Calculated properties

crystal; symmetry; system; theory; remark; E_form [eV]
cubic Li₂CdPd; Fm3̄m, no. 225; neutral Vac_Pd defect, 32-atom simulation cell, with respect to the elemental phases; SevenNet-0 (machine-learned potential); -; 1.07
hexagonal MoSSe; P6̄m2, no. 187; neutral Vac_Se defect, 24-atom simulation cell, with respect to the elemental phases; optB88-vdW; doubtful: it includes the strain energy of another functional's geometry; 2.44
Sn2SeTe; R-3m; neutral Sn vacancy, 28-atom cell, from the pure elements; GGA-PBE; doubtful: it includes the strain energy of another functional's geometry; 0.08
NaZnAs; P4/nmm; neutral Na vacancy, 24-atom cell, from the pure elements; PET-OMat-S (machine-learned potential); -; 1.17
tetragonal strontium titanium oxide; -; neutral Vac_O defect (4-fold site), 40-atom simulation cell, with respect to the elemental phases; GGA-PBE; -; 5.11
monoclinic SnSiO₄; P2, no. 3; neutral Vac_O defect (site 1 of 6), 36-atom simulation cell, with respect to the elemental phases; SevenNet-0+D3(BJ) (machine-learned potential); -; 4.32
Heusler LiPd2Ga; Fm-3m; neutral Pd-on-Li antisite, 32-atom cell, from the pure elements; PET-OMat-S (machine-learned potential); -; 0.89
rhombohedral Sc₂InAlO₆; R3, no. 146; neutral Oᵢ defect, 40-atom simulation cell, with respect to the elemental phases; LAK; doubtful: it includes the strain energy of another functional's geometry; 1.93
monoclinic BaC₂N₂S₂; C2/c, no. 15; neutral Vac_N defect, 28-atom simulation cell, with respect to the elemental phases; GGA-PBEsol; -; 3.62
β-digallium triselenide; -; neutral Gaᵢ defect, 30-atom cell, Se-rich growth conditions; r²SCAN; -; 3.98
hexagonal TiNbB₄; P6/mmm, no. 191; neutral Cᵢ defect, 24-atom simulation cell, with respect to the elemental phases; GGA-PBEsol; -; 5.88
rhombohedral RuRh; R3̄m, no. 166; neutral Vac_Rh defect, 32-atom cell, Ru-rich growth conditions; SevenNet-0 (machine-learned potential); -; 1.79
hexagonal BaAu₅; P6/mmm, no. 191; neutral Cᵢ defect, 36-atom cell, Au-rich growth conditions; r²SCAN; -; 3.61
FeB-type HfSi; Pnma; neutral B interstitial, 32-atom cell, Si-rich; GGA-PBE; -; 1.78
Cd2STe; R3m; neutral Te interstitial, 28-atom cell, from the pure elements; optB88-vdW; doubtful: it includes the strain energy of another functional's geometry; 2.03
trigonal WMoSeTe₃; P3m1, no. 156; neutral Vac_Mo defect, 24-atom simulation cell, with respect to the elemental phases; rev-vdW-DF2; -; 3.62
m-zirconium oxide; -; neutral Vac_O defect (3-fold site), 24-atom cell, O-rich growth conditions; GGA-PBEsol; -; 6.29
In2GaAlN4; Cm; neutral In-on-Ga antisite (site 1 of 2), 32-atom cell, from the pure elements; GGA-PBE; -; 0.90
Ga5P4As; Cm; neutral P vacancy (site 4 of 4), 30-atom cell, from the pure elements; PBEsol+D3; doubtful: it includes the strain energy of another functional's geometry; 3.40
trigonal Cd₂SnS₃; P3̄m1, no. 164; neutral Cd_Sn defect, 24-atom simulation cell, with respect to the elemental phases; MACE-MPA-0 (machine-learned potential); -; -0.19
monoclinic Hf₂ZrTiO₈; Pm, no. 6; neutral Tiᵢ defect, 24-atom simulation cell, with respect to the elemental phases; r²SCAN; doubtful: it includes the strain energy of another functional's geometry; 3.04
tetragonal PbCdPF; P4/nmm, no. 129; neutral Pb_P defect, 32-atom simulation cell, with respect to the elemental phases; rVV10; -; 1.03
CdSe; Fm-3m; neutral Cd vacancy, 32-atom cell, Cd-rich; PET-OMAD-S (machine-learned potential); doubtful; 1.81
orthorhombic Hf₃ZrO₈; Amm2, no. 38; neutral Vac_O defect (site 5 of 6), 24-atom simulation cell, with respect to the elemental phases; DFT-LDA; doubtful: it includes the strain energy of another functional's geometry; 6.95